Simulation summary

optB88-vdW//r2SCAN+rVV10 predicts that (1-ethyl-1,4-cyclohexadiene)(ethylbenzene)ruthenium adsorbed on clean W(110) (A = 1.13 nm² per cell) (remark: not checked against measurements; crowded by its periodic images; the adsorbed molecule has a nearly broken bond) has an adsorption energy for molecular (undissociated) adsorption, negative if favourable of -4.53 eV.
optB88-vdW//r2SCAN+rVV10 predicts that butyltrihydroxysilane adsorbed on bare Cu(111) (0.88 nm² cell) (remark: not checked against measurements; crowded by its periodic images) has an adsorption energy for molecular (undissociated) adsorption, negative if favourable of -0.99 eV.
r2SCAN+rVV10 gives isopropoxodimethylaluminium adsorbed on a full inhibitor layer of acetic acid (bound by AcOH → C2H3O2* + ½ H2; 7.6 per nm²), less one molecule per cell, on clean Ru(0001) (A = 1.57 nm² per cell) (remark: not checked against measurements; the inhibitors move aside, over an unknown barrier) an adsorption energy for molecular (undissociated) adsorption, negative if favourable of -1.17 eV.
optB88-vdW//r2SCAN+rVV10 gives (tert-butyl)(dimethylamino)dimethylsilane adsorbed on bare TiN(100) surface (A = 1.16 nm² per cell) (remark: not checked against measurements) an adsorption energy for molecular (undissociated) adsorption, negative if favourable of -1.06 eV.
rev-vdW-DF2//r2SCAN+rVV10 predicts that dichlorobis(cyclopentadienyl)hafnium adsorbed on a full inhibitor layer of acetic acid (bound by AcOH + OH* → C2H3O2* + H2O; 6.7 per nm²) on OH-terminated amorphous HfO2 (6.7 OH nm⁻²) (A = 1.19 nm² per cell) (remark: not checked against measurements; one patch of a glass that a learned potential made) has an adsorption energy for molecular (undissociated) adsorption, negative if favourable of -0.83 eV.
rev-vdW-DF2//r2SCAN+rVV10 gives tetrakis(dimethylamido)molybdenum adsorbed on a full inhibitor layer of aniline (bound by aniline + OH* → C6H6N* + H2O; 4.5 per nm²), less one molecule per cell, on amorphous Al2O3 with 7.2 OH per nm² (1.11 nm² cell) (remark: not checked against measurements; one patch of a glass that a learned potential made; the slab has a lower form) an adsorption energy for molecular (undissociated) adsorption, negative if favourable of -0.61 eV.
HSE06-D3(BJ)//r2SCAN+rVV10 predicts that bis(tert-butylimido)bis(dimethylamido)molybdenum adsorbed on amorphous MoO3 with 4.1 OH per nm² (a model of molybdenum's native oxide) (1.46 nm² cell) (remark: not checked against measurements; an electron probably moves on adsorption; one patch of a glass that a learned potential made; the adsorbed molecule is an ion) has an adsorption energy for molecular (undissociated) adsorption, negative if favourable of -1.75 eV.
r2SCAN+rVV10 gives MoCl5 adsorbed on a full inhibitor layer of acetone (bound by acetone → C3H5O* + ½ H2; 4.6 per nm²) on clean Mo(110) (A = 1.54 nm² per cell) (remark: not checked against measurements; the adsorbed precursor is ionized, so this holds only at about one per cell) an adsorption energy for molecular (undissociated) adsorption, negative if favourable of -1.88 eV.
optB88-vdW//r2SCAN+rVV10 gives tris(dimethylamino)(methyl)silane adsorbed on non-crystalline Si3N4 with 4.3 surface NH2 and 4.3 surface NH per square nanometer (A = 1.16 nm² per cell) (remark: not checked against measurements; one patch of a glass that a learned potential made; the slab has a lower form) an adsorption energy for molecular (undissociated) adsorption, negative if favourable of -0.95 eV.
rev-vdW-DF2//r2SCAN+rVV10 predicts that HfCl4 adsorbed on a full inhibitor layer of (dimethylamino)trimethylsilane (bound by SiMe3(NMe2) + H* → SiC3H9* + C2H7N; 3.9 per nm²) on OH-terminated amorphous Ta2O5 (4.7 OH nm⁻²) (A = 1.27 nm² per cell) (remark: not checked against measurements; one patch of a glass that a learned potential made; the slab has a lower form) has an adsorption energy for molecular (undissociated) adsorption, negative if favourable of -0.40 eV.
HSE06-D3(BJ)//r2SCAN+rVV10 gives tetrakis(ethylmethylamido)hafnium adsorbed on OH-terminated amorphous SiO2 (4.1 OH nm⁻²) (A = 1.45 nm² per cell) (remark: not checked against measurements; one patch of a glass that a learned potential made; the slab has a lower form) an adsorption energy for molecular (undissociated) adsorption, negative if favourable of -1.48 eV.
HSE06-D3(BJ)//r2SCAN+rVV10 gives (ethylcyclopentadienyl)(pyrrolyl)ruthenium adsorbed on model native oxide of W: a-WO3, 4.1 OH nm⁻² (A = 1.46 nm² per cell) (remark: not checked against measurements; one patch of a glass that a learned potential made) an adsorption energy for molecular (undissociated) adsorption, negative if favourable of -1.60 eV.